## gas-phase reaction [SiMe2]2 → 2 SiMe2
a collision-limit estimate on PBE0-D3(BJ) results
remark: not checked against measurements
log10 of an upper bound on the high-pressure rate constant in s⁻¹ (200 °C): -8.2
log10 of an upper bound on the high-pressure rate constant in s⁻¹ (300 °C): -3.4
log10 of an upper bound on the high-pressure rate constant in s⁻¹ (400 °C): 0.0

## the gas-phase reaction Ru(PF3)4 → Ru(PF3)3 + PF3
a collision-limit estimate on CCSD(T)//PBE0-D3(BJ) results
remark: not checked against measurements; a ground state's spin is unsure
log10 of an upper bound on the high-pressure rate constant in s⁻¹ (200 °C): -0.8
log10 of an upper bound on the high-pressure rate constant in s⁻¹ (300 °C): 2.7
log10 of an upper bound on the high-pressure rate constant in s⁻¹ (400 °C): 5.2

## gas-phase reaction LaCl3(OH2) → LaCl3 + H2O
a collision-limit estimate on PBE0-D3(BJ) results
remark: not checked against measurements
log10 of an upper bound on the high-pressure rate constant in s⁻¹ (200 °C): 6.6
log10 of an upper bound on the high-pressure rate constant in s⁻¹ (300 °C): 8.3
log10 of an upper bound on the high-pressure rate constant in s⁻¹ (400 °C): 9.5

## gas-phase reaction BiH2(SH) → BiH2 + SH
a collision-limit estimate on ωB97M(2)//PBE0-D3(BJ) results
remark: not checked against measurements
log10 of an upper bound on the high-pressure rate constant in s⁻¹ (200 °C): -8.0
log10 of an upper bound on the high-pressure rate constant in s⁻¹ (300 °C): -3.7
log10 of an upper bound on the high-pressure rate constant in s⁻¹ (400 °C): -0.6

## gas-phase reaction Zr(NMe2)3(OPh) → Zr(NMe2)3 + OPh
a collision-limit estimate on ωB97M-V//PBE0-D3(BJ) results
remark: not checked against measurements
log10 of an upper bound on the high-pressure rate constant in s⁻¹ (200 °C): -28.5
log10 of an upper bound on the high-pressure rate constant in s⁻¹ (300 °C): -20.2
log10 of an upper bound on the high-pressure rate constant in s⁻¹ (400 °C): -14.4

## gas-phase reaction InCl2(hmds) → InCl2 + hmds, hmds: bis(trimethylsilyl)amido
a collision-limit estimate on PBE0-D3(BJ) results
remark: not checked against measurements
log10 of an upper bound on the high-pressure rate constant in s⁻¹ (200 °C): -13.4
log10 of an upper bound on the high-pressure rate constant in s⁻¹ (300 °C): -7.5
log10 of an upper bound on the high-pressure rate constant in s⁻¹ (400 °C): -3.3

## gas-phase reaction Si(NMe2)(OMe)3 → Si(NMe2)(OMe)2 + OMe
a collision-limit estimate on ωB97M-V//PBE0-D3(BJ) results
remark: not checked against measurements
log10 of an upper bound on the high-pressure rate constant in s⁻¹ (200 °C): -37.2
log10 of an upper bound on the high-pressure rate constant in s⁻¹ (300 °C): -27.3
log10 of an upper bound on the high-pressure rate constant in s⁻¹ (400 °C): -20.4

## gas-phase reaction Fe(Me-amd)2 → Fe(Me-amd) + Me-amd, Me-amd: N,N'-dimethylacetamidinato
a collision-limit estimate on PBE0-D3(BJ) results
remark: not checked against measurements; a ground state's spin is unsure
log10 of an upper bound on the high-pressure rate constant in s⁻¹ (200 °C): -23.0
log10 of an upper bound on the high-pressure rate constant in s⁻¹ (300 °C): -15.6
log10 of an upper bound on the high-pressure rate constant in s⁻¹ (400 °C): -10.3